Computed values

formula & symmetry & method & energy of formation [eV per atom] \\
\hline
Hf3Nb3CN5 & P4mm & DFT-PBEsol & -1.45 \\
trigonal NbSSe & P3m1 & PBE+D3(BJ) & -1.00 \\